First-principles data

When the point defect Cl(O) in ordered W0.5Mo0.5O3 [Amm2] (4e position (0.5, 0.24, 0.34), grown under conditions most conducive to this defect) is calculated with r²SCAN with HSE06 band edges (remark: further charges may be stable), the defect formation energy with EF halfway between the VBM and CBM is 0.41 eV.
We ran r²SCAN with HSE06 band edges on the point defect Nb(Zr) in ordered Hf0.75Zr0.25O2 [P-1] (optimal growth conditions for forming the defect) and found that its defect formation energy with EF halfway between the VBM and CBM is -0.66 eV.